{"formula": "Ru(cyclo-CH₂CHCHCHCHCH)* → Ru* + cyclo-CH₂CHCHCHCHCH* on Ru(101̄1)", "xc": "optB88-vdW//rev-vdW-DF2", "remark": "this method puts whole depositions too far uphill", "reaction energy (each species adsorbed separately) [eV]": -0.20}
{"formula": "bare W(110)", "case": "reaction Hf(MeCp)2Me(OMe) → C14H19HfO* + H* (by C-H scission; Hf(MeCp)2Me(OMe) = methoxo(methyl)bis(methylcyclopentadienyl)hafnium) at a full inhibitor layer of ethanol (bound by EtOH → C2H5O* + ½ H2; 6.7 per nm²), 1.48 nm² cell", "xc": "optB88-vdW//r²SCAN+rVV10", "remark": "not checked against measurements; a product has no bond to the surface, and might desorb; the inhibitors move aside, over an unknown barrier", "reaction energy (from the separated reactants to the adsorbed products) [eV]": 0.62}
{"formula": "surface reaction CoH(PF₃)_ads → Co(PF₃)_ads + H_ads on single-crystal Co(0001)", "xc": "r²SCAN+rVV10//rev-vdW-DF2", "remark": "this method puts whole depositions too far uphill; a ligand is bound by another atom than usual; a bond is so stretched that an adsorbate may be little more than its pieces", "reaction energy (each species adsorbed separately) [eV]": -0.19}
{"formula": "CHOH(ads) → HCO(ads) + H(ads) on Si-terminated NiSi₂(111)", "xc": "optB88-vdW//rev-vdW-DF2", "remark": "not checked against measurements", "reaction energy (each species adsorbed separately) [eV]": -0.59}
{"formula": "reaction MoCp2* + O* → Mo(cyclo[CCHCHCHCH])(Cp)* + OH* on Mo(110)", "xc": "rev-vdW-DF2", "remark": "this method puts whole depositions too far uphill", "reaction energy (each species adsorbed separately) [eV]": 0.51}
{"formula": "amorphous HfO₂ film surface with an areal OH density of 6.7/nm²", "case": "reaction O-H* + HfCp2Me2 → O-Hf(C5H5)2Me* + CH4 (HfCp2Me2 = bis(cyclopentadienyl)dimethylhafnium) at a full inhibitor layer of acetylacetone (enol) (bound by Hacac + OH* → C5H7O2* + H2O; 3.3 per nm²), 1.19 nm² cell", "xc": "optB88-vdW//r²SCAN+rVV10", "remark": "not checked against measurements; a spectator ligand has slipped on or left its metal; a surface atom is drawn up, over an unknown barrier; one patch of a glass that a learned potential made", "reaction energy (from the separated reactants to the adsorbed products) [eV]": -0.39}
{"formula": "ligand-dissociation step Rh(CH₃C(O)CHC(CH₂)O)* ⟶ Rh* + CH₃C(O)CHC(CH₂)O* at the Rh(111) surface", "xc": "rev-vdW-DF2", "remark": "this method puts whole depositions too far uphill", "reaction energy (each species adsorbed separately) [eV]": 0.39}
{"formula": "adsorbate-free GaSb(110)", "case": "reaction Sn (adatom) + Ga (top layer) → Sn (top layer) + Ga (adatom) (an adatom's exchange into the top layer), 1.58 nm² cell", "xc": "RPBE//r²SCAN+rVV10", "remark": "not checked against measurements", "reaction energy [eV]": -0.16}
{"formula": "splitting of surface-bound HCN into surface-bound CH and one nitrogen adatom on the (001) face of beta-Mo₂N terminated by molybdenum and nitrogen", "xc": "r²SCAN+rVV10//rev-vdW-DF2", "remark": "not checked against measurements", "reaction energy (each species adsorbed separately) [eV]": -0.91}
{"formula": "dissociation of adsorbed HCO into adsorbed CH and O on Ni/Si-terminated NiSi(010) (b < a < c setting)", "xc": "r²SCAN+rVV10//rev-vdW-DF2", "remark": "not checked against measurements", "reaction energy (each species adsorbed separately) [eV]": -1.17}
{"formula": "reaction Ir(cyclo[CH2CHCHCHCHCH])(EtCp)* → Ir(EtCp)* + cyclo[CH2CHCHCHCHCH]* on Ir(211)", "xc": "optB88-vdW//rev-vdW-DF2", "remark": "this method puts whole depositions too far uphill", "reaction energy (each species adsorbed separately) [eV]": -0.74}
{"formula": "(CH₃)₃CNH₂* → (CH₃)₃CNH* + H* on N/Ti-terminated TiN(100)", "xc": "RPBE//rev-vdW-DF2", "remark": "not checked against measurements", "reaction energy (each species adsorbed separately) [eV]": 0.65}
{"formula": "amorphous SiO2 with 1.4 free OH per nm²", "case": "etch step (*O)2SiF2 + HF(g) + HF(g) → (*O)SiF3 + *OH + HF(g) (HF breaking the Si-O back bond, with a second HF as the proton's relay; once the site has reacted with 1 HF), at the Si that starts bonded to F at 1.58, F at 1.58, O at 1.59 and O at 1.60 Å, whose 1.60 Å bond breaks, 1.45 nm² cell", "xc": "rev-vdW-DF2//r²SCAN+rVV10", "remark": "not checked against measurements; one patch of a glass that a learned potential made; one site of one small amorphous model; the surface is metastable, as it has a lower form", "reaction energy (from the separated reactants to the separated products) [eV]": -0.32, "reaction energy (from the separated reactants to the separated products, at the best site found) [eV]": -0.57, "reaction energy (from the separated reactants to the adsorbed products, before desorption) [eV]": -0.80}
{"formula": "amorphous Si3N4 with 4.3 NH2 and 4.3 NH per nm²", "case": "reaction N-H* + HfCp2Cl2 → N-Hf(C5H5)Cl2* + CpH (HfCp2Cl2 = dichlorobis(cyclopentadienyl)hafnium), 1.16 nm² cell", "xc": "rev-vdW-DF2//r²SCAN+rVV10", "remark": "not checked against measurements; its edge-sharing tetrahedra may be unusually reactive; one patch of a glass that a learned potential made; the slab has a lower form", "reaction energy (from the separated reactants to the adsorbed products) [eV]": 0.34, "reaction energy (from the separated reactants to the separated products) [eV]": 0.71, "reaction energy (from the separated reactants to the separated products, with the surface annealed) [eV]": 0.05, "desorption energy of the gaseous product [eV]": 0.37}
{"formula": "H-terminated Si(111) with one H per top-layer Si atom", "case": "etch step (*Si)2SiCl2 + Cl(g) → (*Si)SiCl3 + *Si• (Cl• breaking the Si-Si back bond; once the site has reacted with 1 HCl), 1.15 nm² cell", "xc": "r²SCAN+rVV10", "remark": "not checked against measurements; the path was followed in a higher electronic state; without the halogen atom's spin-orbit coupling", "reaction energy (from the separated reactants to the product) [eV]": -1.78}
{"formula": "breakdown of Ir(PF₃)₂ already adsorbed on Al/Ir-terminated IrAl(110) into Ir(PF₃)* and PF₃*", "xc": "r²SCAN+rVV10//rev-vdW-DF2", "remark": "this method puts whole depositions too far uphill", "reaction energy (each species adsorbed separately) [eV]": 0.05}